DFT results

Task: estimate the RPBE//r2SCAN+rVV10 result for the reaction Si-O-H* + AlMe3 → Si-O-AlMe2* + CH4 (next cycle's ligand exchange; following O-H* + SiCl4 → O-SiCl3* + HCl and then O-SiCl3* + H2O → O-SiCl2(OH)* + HCl and then O-SiCl2(OH)* + H2O → O-SiCl(OH)2* + HCl and then O-SiCl(OH)2* + H2O → O-Si(OH)3* + HCl; the grafted Si is bonded to one O of the surface) on (101) surface of α-cristobalite SiO2 with 4.9 Q³ silanols per nm² (cell area 1.63 nm²) (remark: r2SCAN+rVV10 missed its lab check on barriers).
Answer: activation barrier (from the adsorbed state) 0.39 eV, transition-state energy (relative to the separated reactants) 0.09 eV and reverse barrier (from the adsorbed products) 1.52 eV

Task: estimate the DFT (r2SCAN) result for NbN in Fm-3m (in shear on (110) along [001], other stresses relaxed) (remark: in r2SCAN the structure is unstable, or nearly so, even before it's strained).
Answer: strain normal to the plane (at 1.4% shear strain) 0.0 %, strain normal to the plane (at 3.5% shear strain) 0.0 %, strain normal to the plane (at 7% shear strain) 0.2 %, strain normal to the plane (at 10.5% shear strain) 0.5 %, strain normal to the plane (at 14% shear strain) 0.6 % and strain normal to the plane (at 14.9% shear strain) 0.7 %

Q: What does PBE0-D3(BJ)//ωB97X-D3(BJ) give for the gas-phase dissociative electron attachment e⁻ + Mo(C2Me2)(CO)5 → Mo(C2Me2)(CO)4⁻ + CO (C2Me2: 2-butyne) (remark: not checked against measurements)?
A: The thermochemical threshold energy at 0 K is 0.07 eV.

Q: What does HSE06 on r2SCAN geometries give for an O atom (neighbours Zn at 1.97 Å (which has 5 O), In at 2.20 Å (6 O), In at 2.27 Å (4 O), In at 2.28 Å (5 O); 3.11 Å from the defect) at an O vacancy holding one H (charge 0; as H on metal; the missing O was bonded to 2 In and 2 Zn; nearest metals Zn at 1.9 Å, In at 2.0 Å, In at 2.0 Å, Zn at 2.3 Å and Zn at 3.1 Å) in non-crystalline In–Ga–Zn oxide with [In]:[Ga]:[Zn] = 5:1:6 (remark: not checked against measurements; a learned potential made the glass; it may ionize in a larger cell; this form is never the stable one in HSE06)?
A: The isotropic ¹⁷O hyperfine coupling is -79.0 MHz, the principal ¹⁷O hyperfine value (smallest in size) is -61.0 MHz, the principal ¹⁷O hyperfine value (middle in size) is -62.0 MHz and the principal ¹⁷O hyperfine value (largest in size) is -115 MHz.

Q: What does r2SCAN+rVV10 on r2SCAN geometries give for the recoil ejection of Cu from the surface of H/Cu(111) at a coverage of 6.1 atoms/nm² (outward normal recoil of Cu (9 Cu-Cu, 2 Cu-H surface bonds, depth 0.94 Å below the top atom), cell area 0.66 nm², 0 K) (remark: the same calculation in r2SCAN missed its lab check on differences between elements' cohesive energies)?
A: The frozen-atom removal energy (to take neutral Cu far away with every atom frozen) is 5.31 eV.

Q: What does DFT (r2SCAN) give for a Zn atom (bonded to 3 O; to 4 O without the defect; 1.91 Å from the defect) at an O vacancy (charge 0; the missing O was bonded to 1 In, 1 Ga and 1 Zn; nearest metals Ga at 1.7 Å, In at 1.8 Å, Zn at 1.9 Å, Ga at 3.7 Å and In at 4.0 Å) in non-crystalline In–Ga–Zn oxide with [In]:[Ga]:[Zn] = 1:2:1 (remark: such values missed their lab check; a learned potential made the glass)?
A: The quadrupole coupling C_Q of ⁶⁷Zn is -36.2 MHz and the field-gradient asymmetry η is 0.86.

Task: estimate the RPBE result for Zn migration by the vacancy mechanism in Pt in Fm-3m (path: the lowest for long-range travel, on Pt's site, paired with a vacancy of Pt) (remark: a rival form or path lies close; the same calculation in PBEsol missed its lab check).
Answer: migration volume (positive if pressure raises the barrier) 3.4 Å³, slope of the migration barrier with tensile biaxial strain in the (111) plane (minimum over orientations) -57 meV/%, slope of the migration barrier with tensile biaxial strain in the (111) plane (maximum over orientations) -15 meV/%, slope of the migration barrier with tensile strain under uniaxial stress along [100] (minimum over orientations) -85 meV/% and slope of the migration barrier with tensile strain under uniaxial stress along [100] (maximum over orientations) 38 meV/%

Task: estimate the r2SCAN+rVV10 result for the reaction La-O + HCl → La-Cl + H-O of one molecule with one La-O bond in a-La2O3 (at one 2.78 Å bond picked for a low transition state and for a low product, with the attacked La bonded to 7 O, and the leaving O to 4 La at angles of 83°, 103° and 163° to the bond) (remark: this method missed its lab check on reaction energies; a learned potential made the glass; other bonds change too; the search is unsure in glasses with a metal; the molecule falls apart with no barrier; counted from a lower form of the glass).
Answer: reaction energy (from the free gas and the empty glass, negative if favourable) -2.88 eV